First-principles data

According to LDA, the vanadium selenide V₅Se₂ (No. 139) has an average DOS within approximately ±0.2 eV of the Fermi level of 1.009 states/eV per atom.

According to AM05, RuCo₃GeSi₃ (No. 146) (ε_biax = -3% in the (0001) plane) has an average DOS within approximately ±0.2 eV of the Fermi level of 0.719 states/eV per atom.